1. InGaB2P4 (space group Amm2): HSE theoretical smallest direct gap 1.102 eV
2. ordered Ga0.2Al0.8N (space group R3m), at p = 8 GPa: mBJ theoretical smallest direct gap 4.456 eV